CH3N3O2S [P-1, No. 2], +2% uniaxial deformation along [001]; r2SCAN+rVV10; directionally averaged hole effective mass (harmonic mean): 5.047 mₑ; strain energy per atom: 0.098 meV per atom; uniaxial stress σ (positive in tension): 0.107 GPa
LaGaH4F2 [I4/mmm, No. 139]; vdW-DF; directionally averaged hole effective mass (harmonic mean): 0.553 mₑ
In2Al3AsSb4 [R3m, No. 160]; r2SCAN (remark: doubtful: the gap is so narrow that the bands may be inverted); directionally averaged hole effective mass (harmonic mean): 0.147 mₑ
C6H8B2O4 [P-1, No. 2], -1.2% (010) biaxial strain; rVV10 (remark: doubtful); directionally averaged hole effective mass (harmonic mean): 1.645 mₑ
ordered Ba0.25Sr0.75S [P4/mmm, No. 123]; r2SCAN; directionally averaged hole effective mass (harmonic mean): 0.580 mₑ; shear modulus (VRH average): 31.88 GPa; Hill-averaged Young's modulus: 78.82 GPa; elastic tensor component C11: 89.66 GPa; elastic tensor component C12: 41.08 GPa
w-aluminium nitride, +3% shear, axes [1-100] and [11-20]; HSEsol (remark: doubtful: the result may have an error that comes from the set-up or the analysis); directionally averaged hole effective mass (harmonic mean): 0.674 mₑ
Zn4SSe2Te [P-4m2, No. 115]; r2SCAN; directionally averaged hole effective mass (harmonic mean): 0.306 mₑ
8H-carborundum, -1.6% (11-20) biaxial strain; TASK; directionally averaged hole effective mass (harmonic mean): 0.551 mₑ; vs measured: unstrained SiC (4H, P63mc): hole mass 1 m_e (density-of-states)
In2GaAlP4 [R3m, No. 160], +1.6% (0001) biaxial strain; r2SCAN; directionally averaged hole effective mass (harmonic mean): 0.237 mₑ; strain energy per atom: 5.688 meV per atom; mean in-plane normal stress in the tension-positive convention: 2.498 GPa
WMoS3Te, 2D form; optB88-vdW; directionally averaged hole effective mass (harmonic mean): 3.230 mₑ
Al2SSe2 [Cc, No. 9], +0.5% uniaxial deformation along [001]; r2SCAN; directionally averaged hole effective mass (harmonic mean): 1.648 mₑ; strain energy per atom: 0.133 meV per atom; uniaxial stress σ (positive in tension): 0.374 GPa
tetradecafluoropentacene [C2/m, No. 12]; rVV10 (remark: doubtful); directionally averaged hole effective mass (harmonic mean): 1.179 mₑ